Within DFT-r2SCAN, a Se dopant on an O site (site 1 of 5) in beta-MoMgO4 (space group C2/m) (site fraction 1/32) (remark: doubtful: the cell isn't fully relaxed) is found to have a ΔE_sub of 5.30 eV.
A Te dopant on a Sn site in antiperovskite SnSr3O (site fraction 1/8) was studied in DFT-PBEsol (remark: doubtful), where its ΔE_sub equals -0.33 eV.